Simulation summary

At the PET-MAD-S 1.6+D3(BJ) (machine-learned potential) level, BSe (R-3m) (+1.6% biaxial strain in the (0001) plane) shows a strain energy E_s of 6.287 meV atom⁻¹ and a half-trace of the in-plane stress tensor (compression negative) of 3.985 GPa. According to MS-B86bl, GaB4P4Sb (I-4) has a cell volume per atom of 14.4 Å3/atom.